Sc2W2C3(110) surface [C2/m], d_slab = 9.1 Å by WC (remark: doubtful: it includes the strain energy of another functional's geometry) => surface energy σ 2.7 J/m^2
CrPd5Au6(001) surface [Immm], d_slab = 17.9 Å by optPBE-vdW (remark: not the ground state; doubtful: it includes the strain energy of another functional's geometry) => surface energy σ 1.3 J/m^2
Hf3ZrC2N2(11-20) surface [R3m], d_slab = 8.1 Å by HISS => average DOS within approximately ±0.2 eV of the Fermi level 0.247 states/eV per atom
Ti2MoPd(110) surface [Fm-3m], d_slab = 4.4 Å by r2SCAN+SOC => calculated VBM–CBM gap 0.0 eV
VRh4Pt4 [I4/mmm], (110) surface, 11.5 Å film by DFT-r2SCAN => average DOS within approximately ±0.2 eV of the Fermi level 0.970 states/eV per atom
Ti2PdSi2(100) surface [P4/mbm], d_slab = 12.4 Å by DFT-r2SCAN => average DOS within approximately ±0.2 eV of the Fermi level 0.652 states/eV per atom
Ti3Sb [Pm-3m] by DFT (LDA) (remark: doubtful: it includes the strain energy of another functional's geometry) => ΔE_f -0.4 eV/atom
Hf2CuNi5 [Pmm2] by DFT-HSE06 => calculated VBM–CBM gap 0.0 eV